DFT results

C on the Si sublattice at the (101) twin in C54 TiSi$_2$, 2.49 solutes/nm², a < b < c setting by r2SCAN => closest C-Si approach 1.87 Å, closest C-Ti approach 2.05 Å, net atomic charge of the C solute from Bader analysis -2.31 e, normal expansion relative to the clean grain boundary 0.07 Å
carbon-doped oxide (SiCOH) with two CH3 for every three Si (amorphous Si$_{27}$C$_{18}$O$_{45}$H$_{54}$ model), one Ne atom, at the limiting aperture of a single model cell, centered 1.91 Å from the closest atom of the undeformed glass, with a nearest contact of 2.45 Å from diffusant Ne to network H by r2SCAN+rVV10 (remark: the glass is a bond-switching model; a lower path may be missing) => length of the activated jump 4.3 Å, largest shift in position of a glass atom from before to after the hop 0.2 Å, activation energy for that single hop out of the shallower well (coarser computational settings) 0.08 eV, ΔE‡ for that one hop from the deeper to the shallower site (coarser settings) 0.11 eV
Pt(111) slab, initially bare, with O surface coverage of 11.2 atoms per square nanometre, reaction O(g) → O(surface), A = 0.80 nm² per surface cell by RPBE//r2SCAN+rVV10 (remark: r2SCAN+rVV10 missed its lab check; a rebuilt layer, which a real surface needn't reach; r2SCAN+rVV10's magnetism here may be an artefact) => average reaction energy from zero to this coverage -3.37 eV
aqueous Si(OH)$_3$-OSiH$_3$ + HF + H$_3$O⁺ reaction (Si–O cleavage, SiO$_2$ cluster model), with 3 extra water molecules treated explicitly, 1 mol L⁻¹ preassembled etchant, via an associative pathway by PBE0-D3(BJ)/SMD//B3LYP-D4 (remark: this method missed its lab check) => Gibbs energy ΔG of the post-reactive complex relative to the reactants at infinite separation (25 °C) 11.7 kJ/mol
t-ZrO$_2$ (101) slab in vacuum (P42/nmc, 6 cation layers), indexed on a 3.6 × 3.6 × 5.2 Å cell, bare, doped with 1 Si for Zr per 45 Å² cell, dopants in the second cation layer by PBEsol on r2SCAN+rVV10 geometries (remark: not checked against measurements) => Si incorporation energy with uptake of α-cristobalite SiO2 and release of monoclinic ZrO$_2$ 0.640 eV per Si, dopant-induced shift in the vacuum-level step ΔE$_{vac}$ (dopant side minus far side) 0.11 eV
RuAl(110) (clean surface), surface Al atom (bonded to 6 Ru and 4 Al, and to C of the adsorbate; level with the adsorbate-free surface's top heavy atom) beside intact adsorbed CH3, adsorbed at an areal density of 1.00/nm² by r2SCAN ΔSCF on r2SCAN+rVV10 geometries (remark: its lab check passed, but had no case like this) => Al 2p3/2 chemical shift referenced to the substrate's own Al 2p3/2 line 0.51 eV, initial-state Al 2p3/2 chemical shift referenced to the substrate signal 0.63 eV, Al 2p3/2 final-state shift vs. the substrate line -0.12 eV
amorphous Ga-Zn oxide (Ga:Zn = 1:2), Zn atom (neighbours O at 1.91, 1.91, 1.99 and 2.13 Å; H at 1.87 Å; nearest metal Zn at 2.98 Å; 1.87 Å from the defect) at interstitial H (charge 0; as H on metal; nearest metals Zn at 1.7 Å, Zn at 1.8 Å, Zn at 1.9 Å, Zn at 2.8 Å and Zn at 3.5 Å) by LAK on r2SCAN geometries (remark: a learned potential made the glass; the structure isn't a minimum in HSE06; the isotropic part lacks core polarization; this form is never the stable one in HSE06) => Fermi contact term a$_{iso}$ for ⁶⁷Zn -18.2 MHz, ⁶⁷Zn hyperfine tensor eigenvalue closest to zero -7.7 MHz, intermediate-magnitude principal value of the ⁶⁷Zn hyperfine tensor -18.7 MHz, largest-magnitude principal value of the ⁶⁷Zn hyperfine tensor -28.3 MHz
B1 magnesia, Pd on the Mg site, minimum-energy configuration at every charge state by DD-r2SCAN (remark: not checked against measurements) => defect relaxation volume in charge state -1 at E$_F$ = E$_{VBM}$ 10.5 Å^3, relaxation volume in charge state -1 with the Fermi level at the conduction band minimum 0.2 Å^3
(120) twin boundary in the monoclinic phase of ZrO$_2$ by PBEsol (remark: from thin grains and few k-points, so it can be tenths of an eV off) => highest occupied level relative to the bulk VBM 0.05 eV, lowest unoccupied level relative to the bulk CBM 0.16 eV
wurtzite Al$_{0.75}$Sc$_{0.25}$N alloyed with La at 16.7% of the cation sites, 0 GPa, Al$_{28}$Sc$_{12}$La$_8$N$_{48}$ quasirandom supercell, single configuration by LDA (remark: the same calculation in r2SCAN+rVV10 missed its lab check) => k_t² 14.6 %
isolated neutral Rb–Zr atom pair, lowest electronic state found, interaction energy divided by the bare nuclear Coulomb repulsion by scalar-relativistic r2SCAN (remark: not checked against measurements; r2SCAN's free Zr atom has a configuration that isn't the lowest in CCSD(T)) => screening function at an interatomic distance of 1.1 Å 0.00705, screening function at an interatomic distance of 1.2 Å 0.00523, screening function at an interatomic distance of 1.3 Å 0.00387, screening function at an interatomic distance of 1.4 Å 0.00287, screening function at an interatomic distance of 1.5 Å 0.00213, screening function at an interatomic distance of 1.6 Å 0.00156
amorphous In-Ga-Zn oxide (In:Ga:Zn = 1:2:1), In atom (bonded to 6 O; 3.52 Å from the defect) at an O vacancy holding one H (charge -1; as H on metal; the missing O was bonded to 1 In, 1 Ga and 1 Zn; nearest metals In at 2.0 Å, Zn at 2.1 Å, Ga at 2.6 Å, Ga at 3.2 Å and Zn at 3.5 Å) by r2SCAN (remark: not checked against measurements; a learned potential made the glass; metals trap two of the electrons, and in HSE06 such forms are almost never as stable as charge +1; includes a lasting rearrangement of the glass; without the cell's charged background, about 0.2 eV higher per unit of positive charge; with the core hole its sign may differ) => initial-state contribution to the In 1s binding energy shift from the average over In atoms in the defect-free film 0.17 eV, change in the atom's initial-state In 1s binding energy on introducing the defect -0.06 eV